Computed values

We ran r2SCAN+rVV10 on the reaction O(surface) + F2(g) → 2 F(surface) + 1/2 O2(g) on initially bare a-HfO2 after replacement of 10.0 O/nm² with F (2 F per O replaced) (in-plane supercell area: 1.20 nm2) (remark: not checked against measurements; a rebuilt layer, which a real surface needn't reach; one patch of a glass that a learned potential made; the slab may be too thin) and found that its avg. reaction energy, zero to current coverage is -4.95 eV.

When the reaction HF(g) → HF(surface, split or whole) on a-Si3N4 with mixed NH2/NH termination (restructured, HF uptake of 3.4 molecules nm⁻²) (in-plane supercell area: 1.16 nm2) is calculated with HSE06//r2SCAN+rVV10 (remark: not checked against measurements; a rebuilt layer, which a real surface needn't reach; its edge-sharing tetrahedra may be unusually reactive; one patch of a glass that a learned potential made), the avg. reaction energy, zero to current coverage is -1.86 eV and the mean ΔE_rxn from 1.7 nm⁻² up to this coverage is -1.26 eV.

When the reaction H(g) → H(surface) on initially bare Ru(0001), after adsorbing 23.8 H per nm² (0.76 nm² cell) is calculated with rev-vdW-DF2//r2SCAN+rVV10 (remark: r2SCAN+rVV10 missed its lab check), the avg. reaction energy, zero to current coverage is -2.68 eV.

When the reaction HF(g) → F(surface) + 1/2 H2(g) on F-covered Al(100) at a coverage of 6.3 F atoms/nm², starting from the clean surface (in-plane supercell area: 1.27 nm2) is calculated with RPBE//r2SCAN+rVV10 (remark: r2SCAN+rVV10 missed its lab check; a rebuilt layer, which a real surface needn't reach), the avg. reaction energy, zero to current coverage is -1.48 eV.

We ran RPBE//r2SCAN+rVV10 on the reaction N(g) → N(surface) on initially bare Cu(111), after adsorbing 9.1 N per nm² (0.66 nm² cell) (remark: r2SCAN+rVV10 missed its lab check; a rebuilt layer, which a real surface needn't reach) and found that its avg. reaction energy, zero to current coverage is -3.72 eV.

We ran HSE06//r2SCAN+rVV10 on the reaction O(surface) + Cl2(g) → 2 Cl(surface) + 1/2 O2(g) on initially bare MgO(100), after replacing 2.8 O per nm² by 2 Cl each (1.41 nm² cell) (remark: not checked against measurements; a rebuilt layer, which a real surface needn't reach) and found that its avg. reaction energy, zero to current coverage is -0.40 eV.

When the reaction F(g) → F(surface) on initially bare Si0.5Ge0.5(100), with buckled dimers (p(2×2)), after adsorbing 13.1 F per nm² (1.23 nm² cell) is calculated with RPBE//r2SCAN+rVV10 (remark: r2SCAN+rVV10 missed its lab check on metals; a rebuilt layer, which a real surface needn't reach; one random arrangement of the alloy), the avg. reaction energy, zero to current coverage is -4.89 eV.

When the reaction O(surface) + 2 HF(g) → 2 F(surface) + H2O(g) on initially bare (010) surface of α-MoO3 after O → 2 F exchange at 5.4 O sites per nm² (in-plane supercell area: 1.29 nm2) is calculated with rev-vdW-DF2//r2SCAN+rVV10 (remark: not checked against measurements; a rebuilt layer, which a real surface needn't reach; the slab may be too thin), the avg. reaction energy, zero to current coverage is -0.35 eV and the mean ΔE_rxn from 3.1 nm⁻² up to this coverage is -0.42 eV.

We ran r2SCAN+rVV10 on the reaction HBr(g) → Br(surface) + 1/2 H2(g) on initially unpassivated TiN(100) with bromine adsorbed to an areal density of 16.8 atoms/nm² (in-plane supercell area: 0.71 nm2) (remark: not checked against measurements; a rebuilt layer, which a real surface needn't reach; the slab may be too thin) and found that its avg. reaction energy, zero to current coverage is -0.69 eV.

When the reaction F(g) → F(surface) on diamond(100)(2×1) + 23.7 F/nm², adsorbed on the bare symmetric-dimer surface (in-plane supercell area: 1.01 nm2) is calculated with r2SCAN+rVV10 (remark: this method missed its lab check on metals; a rebuilt layer, which a real surface needn't reach; r2SCAN+rVV10's magnetism here may be an artefact), the avg. reaction energy, zero to current coverage is -3.98 eV.

We ran RPBE//r2SCAN+rVV10 on the reaction 1/2 O2(g) → O(surface) on initially unpassivated RuAl(110) with oxygen adsorbed to an areal density of 12.0 atoms/nm² (in-plane supercell area: 1.00 nm2) (remark: r2SCAN+rVV10 missed its lab check; a rebuilt layer, which a real surface needn't reach; r2SCAN+rVV10's magnetism here may be an artefact; this coverage is unstable against its neighbours, or a lower structure was missed) and found that its avg. reaction energy, zero to current coverage is -3.00 eV and its mean ΔE_rxn from 8.0 nm⁻² up to this coverage is -2.74 eV.

We ran RPBE//r2SCAN+rVV10 on the reaction OH(surface) + 1/2 F2(g) → F(surface) + 1/2 O2(g) + 1/2 H2(g) on AlN(10-10), with one OH on each top Al and one H on each top N, after replacing 1.1 OH per nm² by F (in-plane supercell area: 0.93 nm2) (remark: not checked against measurements; the starting surface has a lower form) and found that its avg. reaction energy, zero to current coverage is -0.85 eV.

We ran r2SCAN+rVV10 on the reaction F(g) → F(surface) on F-covered Mo(100) at a coverage of 2.5 F atoms/nm², starting from the clean surface (in-plane supercell area: 0.79 nm2) (remark: this method missed its lab check; a rebuilt layer, which a real surface needn't reach; r2SCAN+rVV10's magnetism here may be an artefact) and found that its avg. reaction energy, zero to current coverage is -5.43 eV.

When the reaction OH(surface) + HF(g) → F(surface) + H2O(g) on hydroxylated bixbyite In2O3(111), with 3.4 bridging OH per nm², after replacing 3.4 OH per nm² by F (1.78 nm² cell) is calculated with HSE06//r2SCAN+rVV10 (remark: not checked against measurements), the avg. reaction energy, zero to current coverage is -0.33 eV and the mean ΔE_rxn from 2.3 nm⁻² up to this coverage is -0.20 eV.

When the reaction H2S(g) → S(surface) + H2(g) on S-covered Ni(111) at a coverage of 6.4 S atoms/nm², starting from the clean surface (in-plane supercell area: 0.62 nm2) is calculated with rev-vdW-DF2//r2SCAN+rVV10 (remark: r2SCAN+rVV10 missed its lab check; its electronic state is in doubt), the avg. reaction energy, zero to current coverage is -1.89 eV.

When the reaction OH(surface) + HCl(g) → Cl(surface) + H2O(g) on hydroxylated α-quartz SiO2(0001) (9.7 geminal silanols per nm²) with 6.3 OH per nm² exchanged for Cl (in-plane supercell area: 1.44 nm2) is calculated with HSE06//r2SCAN+rVV10 (remark: not checked against measurements), the avg. reaction energy, zero to current coverage is 0.48 eV and the mean ΔE_rxn from 3.5 nm⁻² up to this coverage is 0.48 eV.